Calculated properties

formula; space group; system; theory; remark; result
bare Mo(110); -; N atom (bonded to H and 2 C, and to Mo of the surface) of intact adsorbed HNEtMe, coverage 0.89 per nm²; r2SCAN ΔSCF on r2SCAN+rVV10 geometries; not checked against measurements; "core-level N 1s binding-energy shift (relative to N bonded to H and 2 C in gaseous HNEtMe, after adding the adsorbate-free surface's work function) -0.10 eV; initial-state part of the N 1s shift (relative to N bonded to H and 2 C in gaseous HNEtMe, after adding the adsorbate-free surface's work function) 2.79 eV; final-state (screening) part of the N 1s shift (relative to N bonded to H and 2 C in gaseous HNEtMe, after adding the adsorbate-free surface's work function) -2.89 eV"
α-cristobalite SiO₂(101) with 4.9 Q³ silanols/nm²; -; "N atom (in C6H18N3O3Zr; bonded to 2 C and Zr; one of 3 alike) of the adsorbed product of the step O-Zr(NMe2)3* + O3 → O-Zr(NMe2)2(NMeCH2-OOOH)* (earlier: Zr(NMe2)4 binds at O-H and loses NMe2 as HNMe2), areal coverage of 0.61 per square nanometer"; PBEsol ΔSCF on r2SCAN+rVV10 geometries; "not checked against measurements; the product may have lower forms"; core-level shift (CLS) of N 1s relative to N with 2 C and one Zr as bonded neighbours in the isolated Zr(NMe2)4 molecule 0.47 eV
clean Al(111); -; "N atom (in NH2; bonded to 2 H, and to 2 Al of the surface) of the adsorbed product of the step NH3 → NH2* + H* (NH3 dissociates at a bond to H), areal coverage of 0.91 per square nanometer"; r2SCAN ΔSCF on r2SCAN+rVV10 geometries; "not checked against measurements; the product may have lower forms"; "XPS chemical shift of N 1s vs. N bonded to 3 H in NH₃(g) (adsorbate-free surface work function added) -2.88 eV; initial-state N 1s binding energy shift (vs. N bound to 3 H in gaseous NH₃, work function of the adsorbate-free surface added) 1.32 eV; final-state (FS) term of the N 1s CLS (ref. N bound to 3 H in NH₃ gas, adsorbate-free surface WF added) -4.20 eV"
wurtzite AlN; P6₃mc, no. 186; Hf_{Al}-V_{Al} pair, charge -2, atom: N with 2 Al at 1.80 Å and 1 Hf at 1.93 Å, 1.9 Å from the defect; PBEsol ΔSCF on r2SCAN geometries; such values missed their lab check; ΔE_B(N 1s) relative to the perfect crystal -1.99 eV
(0001) face of alpha-phase Al₂O₃, hydroxylated to 5.1 terminally bound and 5.1 bridge-bonded OH per nm²; -; "N atom (in C9H17N2Zr; bonded to 2 C and Zr; one of 2 alike) of the adsorbed product of the step O-H* + ZrCp(NMe2)3 → O-Zr(C5H5)(NMe2)2* + HNMe2, areal coverage of 0.73 per square nanometer"; PBEsol ΔSCF on r2SCAN+rVV10 geometries; "not checked against measurements; the product may have lower forms"; N 1s BE shift relative to the average over 3 N atoms with 2 C and one Zr neighbor in free ZrCp(NMe2)3 molecules 1.02 eV
bare (010) surface of NiSi (space group Pnma, b < a and b < c); -; N atom (bonded to 2 C and Ta, and to Ni of the surface) of intact adsorbed Ta(NtBu)(NEt2)3, areal coverage of 0.44 per square nanometer; RPBE ΔSCF on r2SCAN+rVV10 geometries; "not checked against measurements; the thin slab distorts; the surface is metastable, as it has a lower form"; core-level N 1s binding-energy shift (relative to N bonded to 2 C and Ta in gaseous Ta(NtBu)(NEt2)3, after adding the adsorbate-free surface's work function) 0.32 eV
bare monoclinic HfO2(-111); -; "N atom (in C4H12HfN2; bonded to 2 C and Hf, and to Hf of the surface) of the adsorbed product of the step Hf(NMe2)3* → Hf(NMe2)2* + NMe2* (earlier: Hf(NMe2)4 dissociates at its bond to NMe2), coverage 0.76 per nm²"; HSE06 ΔSCF on r2SCAN+rVV10 geometries; "not checked against measurements; the product may have lower forms"; N 1s XPS chemical shift vs. N bonded to 2 C and one Hf in gaseous tetrakis(dimethylamido)hafnium 0.29 eV
(0001) Al₀.₂₅Ga₀.₇₅N capped with Al₂O₃; -; "N atom (bonded to 1 H at 1.01 Å, 1 Al at 1.90 Å and 2 Ga at 1.97 Å; bonded to the added H; 6.4 Å into the Al0.25Ga0.75N from the interface at the N face (000-1) of Al0.25Ga0.75N) at interstitial H (charge +1; 5.4 Å into the Al0.25Ga0.75N from the interface at the N face (000-1) of Al0.25Ga0.75N) in a stack"; r2SCAN ΔSCF on HSE06 geometries; "atoms' shifts narrowly missed their lab check; one small model of the interface; the glass has partly ordered"; N 1s core-level shift (CLS) from the mean binding energy inside the Al₀.₂₅Ga₀.₇₅N in the absence of the defect 1.38 eV
bare Ge(100), with buckled dimers (p(2×2)); -; "N atom (in C2H6N; bonded to 2 C, and to Ge of the surface) of the adsorbed product of the step Zr(NMe2)4 → Zr(NMe2)3* + NMe2*, coverage 0.78 per nm²"; r2SCAN ΔSCF on r2SCAN+rVV10 geometries; "not checked against measurements; the product may have lower forms"; "core-level shift (CLS) of N 1s relative to N with 2 C and one Zr as bonded neighbours in the isolated Zr(NMe2)4 molecule -0.24 eV; N 1s initial-state CLS (vs. N bonded to 2 C and Zr in gas-phase TDMAZr) 1.40 eV; final-state (screening) part of the N 1s shift relative to N bonded to 2 C and Zr in gaseous Zr(NMe2)4 -1.64 eV"
bare GaN(10-10); -; "N atom (in C2H6N; bonded to 2 C, and to Ga of the surface) of reacted SiH(NMe2)3 (split into C4H13N2Si (on Ga and N) and C2H6N (on Ga)), coverage 1.01 per nm²"; r2SCAN ΔSCF on r2SCAN+rVV10 geometries; "not checked against measurements; other products may be lower"; "N 1s core-level shift (CLS) referenced to N with 2 C and one Si as bonded neighbors in the free tris(dimethylamino)silane (3DMAS) molecule -1.15 eV; initial-state shift ΔE_init(N 1s) relative to N bonded to 2 C and Si in a free SiH(NMe2)3 molecule 0.49 eV; ΔBE_FS(N 1s) vs. N bonded to 2 C and Si in gas-phase HSi(NMe2)3 -1.64 eV"
pristine C54 TiSi₂(001); -; "N atom (bonded to 2 C and Hf; one of 2 alike) of intact adsorbed Hf(NEtMe)4, areal coverage of 0.64 per square nanometer"; r2SCAN ΔSCF on r2SCAN+rVV10 geometries; "not checked against measurements; the thin slab distorts; the surface is metastable, as it has a lower form; the hole is probably overscreened in this small cell; a charge-transfer final state, so the main line may lie higher"; "core-level N 1s binding-energy shift (relative to N bonded to 2 C and Hf in gaseous Hf(NEtMe)4, after adding the adsorbate-free surface's work function) -0.76 eV; final-state (screening) part of the N 1s shift (relative to N bonded to 2 C and Hf in gaseous Hf(NEtMe)4, after adding the adsorbate-free surface's work function) -1.63 eV"
(1-100) GaN capped with SiO₂; -; "N atom (bonded to 4 Ga at 1.95 to 1.97 Å; 3.2 Å from the defect's centre; 3.5 Å into the GaN from the interface) at an N vacancy (charge 0; spin moment 1 μB; 4.4 Å into the GaN from the interface) in a stack"; HSE06 ΔSCF; "atoms' shifts narrowly missed their lab check; one small model of the interface; the mean of any spin-split line"; change in the same atom's N 1s binding energy on introducing the defect -0.19 eV
gaseous nitric acid (HNO3); -; N atom (bonded to 3 O), free molecule; CCSD(T) with a fixed core hole on r2SCAN+rVV10 geometries; -; N 1s chemical shift referenced to the nitrogen atom bonded to 3 H in the free NH₃ molecule 8.99 eV
SiO2 on the polar faces of Al0.25Ga0.75N; -; "N atom (bonded to 1 Al at 1.87 Å and 3 Ga at 1.92 to 1.95 Å; 3.1 Å from the defect's centre; 3.9 Å into the Al0.25Ga0.75N from the interface at the metal face (0001) of Al0.25Ga0.75N) at a Ga dangling bond (backed by three N) with Si in place of the Ga (charge +1; spin moment 1 μB; 0.8 Å into the Al0.25Ga0.75N from the interface at the metal face (0001) of Al0.25Ga0.75N) in a stack"; r2SCAN ΔSCF on HSE06 geometries; "atoms' shifts narrowly missed their lab check; one small model of the interface; the mean of any spin-split line"; N 1s core-level shift (CLS) from the mean binding energy inside the Al₀.₂₅Ga₀.₇₅N in the absence of the defect 0.43 eV
tetragonal ZrSiO₄; I4₁/amd, no. 141; N_{O}-V_{O} pair, charge -1, atom: N with 1 Si at 1.67 Å and 2 Zr at 2.04 to 2.12 Å, part of the defect; HSE06 ΔSCF on r2SCAN geometries; such values missed their lab check; N 1s core-level binding energy shift relative to substitutional N on the O site in charge state -1 0.24 eV
β-Ga₂O₃; -; N_{O}-Liᵢ pair, charge 0, on the O site with 4 Ga at 1.87 to 2.07 Å, atom: N with 4 Ga at 1.86 to 1.98 Å, part of the defect; PBEsol ΔSCF on r2SCAN geometries; such values missed their lab check; N 1s core-level binding energy shift relative to substitutional N on the O site in charge state -1 0.54 eV